Computed values

formula & case & theory & remark & harmonic wavenumber (intensity-weighted mean) [cm-1] \\
\hline
SiO$_{2}$(101) (α-cristobalite, 4.9 single silanols/nm²) & band of the C-C stretch of CH bonded to two C and Mg (mixed with the bend of CH bonded to two C and Mg; the higher in wavenumber of 2 such; 2 modes per cell) at the reacting site after the step O-SiMe3* + MgCp2 → O-Mg(C5H5)* + Si(C5H5)Me3 (earlier: SiMe3(NMe2) binds at O-H and loses NMe2 as HNMe2), lateral cell size 1.6 nm² & DFT (PBEsol) & such values missed their lab check in r2SCAN+rVV10; the product may have lower forms & 1358 \\